Calculated properties

Task: estimate the GAM result for In2 N1 Sb1 (P3m1) (constrained to the In2NAs lattice).
Answer: density of states N(E) averaged over approximately EF ± 0.4 eV 0.247 states/eV per atom

Q: What does optB88-vdW give for Al3 As2 In3 N3 Sb1 (Cm)?
A: The density of states N(E) averaged over approximately EF ± 0.4 eV is 0.112 states/eV per atom.

Q: What does r2SCAN give for body-centered tetragonal indium?
A: The density of states N(E) averaged over approximately EF ± 0.4 eV is 0.429 states/eV per atom and the highest Γ-point phonon frequency of the simulation cell is 115.0 cm^-1.

Task: estimate the r2SCAN+D3(BJ) result for Te8 Ti3 Zr1 (R-3m) (-1% axial strain in the [1-100] direction).
Answer: density of states N(E) averaged over approximately EF ± 0.4 eV 0.389 states/eV per atom, ΔE vs. the undeformed cell 0.492 meV atom⁻¹ and stress along the uniaxial loading direction (positive for tension) -0.606 GPa

Task: estimate the MS0 result for BaSrMg4In2Ga2 (Amm2).
Answer: density of states N(E) averaged over approximately EF ± 0.4 eV 0.496 states/eV per atom

Q: What does rMS-RPBEl give for Cr1 Ga1 Ir2 O8 (Immm)?
A: The density of states N(E) averaged over approximately EF ± 0.4 eV is 0.374 states/eV per atom, the spin polarisation near the Fermi level is -3.80 % and the largest atomic spin magnetic moment is 2.401 μ_B.

Q: What does optB88-vdW give for In1 Nb1 Ru2 (Fm-3m)?
A: The density of states N(E) averaged over approximately EF ± 0.4 eV is 0.238 states/eV per atom.

Task: estimate the r2SCAN result for Pt3 S1 Se5 (R3).
Answer: density of states N(E) averaged over approximately EF ± 0.4 eV 0.149 states/eV per atom

Q: What does LDA give for Al2 Ni1 Y1 (P4/mmm)?
A: The density of states N(E) averaged over approximately EF ± 0.4 eV is 0.634 states/eV per atom.

Task: estimate the vdW-DF3-opt2 result for C1 Hf2 Zr1 (C2/m).
Answer: density of states N(E) averaged over approximately EF ± 0.4 eV 0.846 states/eV per atom and energy of mixing ΔE_mix (reference states: Zr3C and Hf3C, both in space group Immm) 8.087 meV atom⁻¹

Q: What does r2SCAN give for BaSr7Pb16 (Pm)?
A: The density of states N(E) averaged over approximately EF ± 0.4 eV is 0.385 states/eV per atom.

Task: estimate the LDA (VWN) result for Ga1 N2 Zn1 (P-4m2).
Answer: density of states N(E) averaged over approximately EF ± 0.4 eV 0.484 states/eV per atom

Task: estimate the r2SCAN result for C1 Si1 W2 (Imm2).
Answer: density of states N(E) averaged over approximately EF ± 0.4 eV 0.263 states/eV per atom, highest Γ-point phonon frequency of the simulation cell 608.4 cm^-1 and energy of mixing ΔE_mix (reference states: WC and WSi, both in space group P-6m2) 419.2 meV atom⁻¹

Task: estimate the LDA result for In8 Pb1 Sn1 (C2/m).
Answer: density of states N(E) averaged over approximately EF ± 0.4 eV 0.444 states/eV per atom and energy of mixing ΔE_mix (reference states: In4Sn and In4Pb, both in space group C2/m) 0.354 meV atom⁻¹

Task: estimate the PBEsol result for BaAuSn2Ge (I4mm).
Answer: density of states N(E) averaged over approximately EF ± 0.4 eV 0.278 states/eV per atom, highest Γ-point phonon frequency of the simulation cell 196.1 cm^-1 and energy of mixing ΔE_mix (reference states: BaAuSn3 and BaAuGe3, both in space group I4mm) 5.522 meV atom⁻¹

Task: estimate the AM05 result for Au2 Ga1 La1 Zn1 (F222).
Answer: density of states N(E) averaged over approximately EF ± 0.4 eV 0.595 states/eV per atom